compound	space group	system	method	distance from the Cl atom to its nearest neighbour, Al (charge +1) [Å]	distance from the Cl atom to its nearest neighbour, Al (charge -1) [Å]
Al3 As4 In1	P-43m, No. 215	chlorine in an interstitial position (Clᵢ), alloy with an ordered atomic arrangement	HSE06 hybrid DFT	2.22	2.40